Computed values

HSEsol predicts that Y4Bi2AsTe (No. 10) has a mean density of states in a window of roughly ±0.4 eV centred on EF of 0.268 states/eV per atom. PBEsol predicts that a Mn-for-Sc substitution in B2 ScRu (No. 221) (1 out of 16) has a mean density of states in a window of roughly ±0.4 eV centred on EF of 0.894 states/eV per atom, a spin polarization near the Fermi level of 2.72 %, a total spin moment per cell of 2.631 Bohr magnetons and a max. atomic spin moment ms of 2.633 Bohr magnetons. TM predicts that NbSe2 (No. 194) has a mean density of states in a window of roughly ±0.4 eV centred on EF of 0.626 states/eV per atom. PBEsol gives a Ti-for-W substitution in NbWIr6 (No. 187) (1 out of 6) a mean density of states in a window of roughly ±0.4 eV centred on EF of 0.435 states/eV per atom. AM05 gives LaAg2Al2 (No. 129) a mean density of states in a window of roughly ±0.4 eV centred on EF of 0.631 states/eV per atom. HSE06 gives La substituting for Sr in Sr2Pd6BSi (R-3m) (1 in 8) a mean density of states in a window of roughly ±0.4 eV centred on EF of 0.331 states/eV per atom. SOGGA predicts that a Fe-for-Ni substitution in LaRh2NiB (No. 10) (1 out of 6) has a mean density of states in a window of roughly ±0.4 eV centred on EF of 0.287 states/eV per atom, a spin polarization near the Fermi level of -38.42 %, a total spin moment per cell of 1.171 Bohr magnetons and a max. atomic spin moment ms of 1.458 Bohr magnetons. HSEsol gives Lu substituting for Y (next to 3 S and 3 Se) in Y8CSe3S4 (R-3m) (1 in 16) a mean density of states in a window of roughly ±0.4 eV centred on EF of 0.285 states/eV per atom. r²SCAN+SOC gives a neutral Pd-on-Cu antisite in PdCuSn4 (Fmmm) (24-atom cell) a mean density of states in a window of roughly ±0.4 eV centred on EF of 0.395 states/eV per atom. HSE06 predicts that a Ga-for-Sn substitution (site 1 of 2) in Au4Ag5InSn2 (No. 156) (1 out of 8) has a mean density of states in a window of roughly ±0.4 eV centred on EF of 0.264 states/eV per atom. PBEsol predicts that Ca2MnNi4As3 (P-4m2) (remark: not the ground state) has a mean density of states in a window of roughly ±0.4 eV centred on EF of 0.667 states/eV per atom, a spin polarization near the Fermi level of 3.06 % and a max. atomic spin moment ms of 3.307 Bohr magnetons. r2SCAN predicts that Hf4InN3 (No. 194) has a mean density of states in a window of roughly ±0.4 eV centred on EF of 0.230 states/eV per atom. r²SCAN+rVV10 gives a Fe-for-Ta substitution (site 2 of 2) in TaSe3 (No. 11) (1 out of 8) a mean density of states in a window of roughly ±0.4 eV centred on EF of 0.243 states/eV per atom, a spin polarization near the Fermi level of 12.42 %, a total spin moment per cell of 3.573 Bohr magnetons and a max. atomic spin moment ms of 3.436 Bohr magnetons. PBEsol gives a Cu-for-Ni substitution (site 1 of 3) in Zr8Ni3Au (No. 21) (1 out of 9) a mean density of states in a window of roughly ±0.4 eV centred on EF of 1.160 states/eV per atom. MS-PBEl predicts that neutral antisite Bi on the P sublattice in Ba5Bi2P (No. 2) (32 atoms/cell) has a mean density of states in a window of roughly ±0.4 eV centred on EF of 0.552 states/eV per atom. r²SCAN+rVV10 predicts that Ti3Ru2Fe (No. 123) (remark: doubtful: the average over energy may be far from the value at the Fermi level itself, and can even change the other way) has a mean density of states in a window of roughly ±0.4 eV centred on EF of 0.315 states/eV per atom.